We ran r2SCAN+rVV10 on Pd2NiIn in P4/mmm (on the lattice of Pd2AuIn) and found that its net magnetic moment μ is 0.2 μ_B/atom.
When MgCdZn4S2Se4 in P1 is calculated with r²SCAN, the formation energy per atom is -1.0 eV per atom.
When MoSn$_{2}$ intermetallic in Fddd is calculated with PET-OMat-S (machine-learned potential), the arithmetic mean of the Voigt and Reuss shear moduli is 67.88 GPa, the polycrystalline Young's modulus (Hill) is 170.5 GPa, the Poisson's ratio ν$_{H}$ in the Hill approximation is 0.256, the longitudinal sound speed in the polycrystalline material is 4.870 km/s, the aggregate shear-wave velocity V$_{S}$ is 2.790 km/s and the elastic Debye temperature θ$_{D}$ is 333.6 K.
When hafnium molybdenum nitride (HfMo$_{3}$N$_{4}$) in C2/m (under uniaxial strain of -1% in the [001] direction) is calculated with r²SCAN, the mean atomic volume is 10 Å3/atom.